## Ru(0001) + 1/4 ML O (hcp hollows, 2×2), band of the Al-C stretch of CH3 bonded to Al and Ru (mixed with the symmetric Ru-O stretch of O bonded to Al and three Ru; Al-C stretch of CH3 bonded to Al; the lower in wavenumber of 2 such; one mode per cell) at the reacting site after the step AlMe3 → AlMe2* + Me*, 1.0 nm² surface cell
DFT (PBEsol) results
remark: such values missed their lab check in r2SCAN+rVV10; the product may have lower forms
harmonic vibrational frequency: 480 cm-1

## zincblende gallium monoarsenide, Te–C defect pair (Te_As–C_As), charge 0, Cs symmetry, local vibrational mode: the 3rd highest of 3, mainly a stretch of Ga-C
RPBE at r2SCAN's lattice results
harmonic mode frequency ω (64-site supercell, Brillouin zone sampled at one point): 548 cm-1

## monoclinic ZrO2 (P21/c), Nb on Zr's site next to Si on Zr's site, charge 0, C1 symmetry, local vibrational mode: the highest of 2, mainly a stretch of O-Si
RPBE at r2SCAN's lattice results
remark: its lab check passed, but had no case like this
harmonic frequency: 920 cm-1

## β-Si3N4(0001) with 6.0 OH and 6.0 NH per nm², band of the umbrella of CH3 bonded to Si (3 modes per cell) at the reacting site after the step O-H* + SiMe3(NMe2) → O-SiMe3* + HNMe2, 1.5 nm² cell
rev-vdW-DF2 results
remark: such values missed their lab check in r2SCAN+rVV10; the product may have lower forms
intensity-weighted ⟨ν̃_harm⟩: 1249 cm-1